DFT results

* Ca3P2O8 [R-3m]: DFT-PBEsol formation energy -2.97 eV per atom; vs experiment: Ca3P2O8 (β, R3c): formation enthalpy = -4120.8 kJ/mol, or -3.2853 eV/atom (single crystal, 298 K)
* 1T-TaSe2 [P-3m1], sheet, 1 layer: DFT-r2SCAN (remark: doubtful: it includes the strain energy of another functional's geometry) formation energy -0.87 eV per atom
* Mo3WSe2Te6 [Pmm2]: rev-vdW-DF2 formation energy -0.30 eV per atom
* nickel rhodium telluride (NiRh<sub>2</sub>Te<sub>4</sub>) [No. 8]: MACE-MPA-0 (machine-learned potential) formation energy -0.36 eV per atom